Q: What does r²SCAN give for the (101) surface plane of CoPd5Si2 (Pmc21)?
A: The surface formation energy is 1.56 J/m^2.